Simulation summary

Compound; Case; Functional; Remark; log10(r_net / s⁻¹) per site at 250 °C, competing reactions neglected; log10(r_net / s⁻¹) per site at 400 °C, competing reactions neglected; log10(r_net / s⁻¹) per site at 550 °C, competing reactions neglected
amorphous Si3N4 with 4.3 NH2 and 4.3 NH per nm²; "reaction N-[C2H6ClSi]* + MoO2Cl2 → N-MoOCl2(O[C2H6ClSi])* at a full inhibitor layer of dichlorodimethylsilane (bound by SiMe2Cl2 + H* → SiC2H6Cl* + HCl; 2.6 per nm²), 1.16 nm² cell, gas at 10 Pa"; transition-state theory on HSE06-D3(BJ)//r2SCAN+rVV10; "not checked against measurements; an unconfirmed saddle; its edge-sharing tetrahedra may be unusually reactive; one patch of a glass that a learned potential made; the slab has a lower form; with estimated vibrations"; -16.7; -13.4; -11.3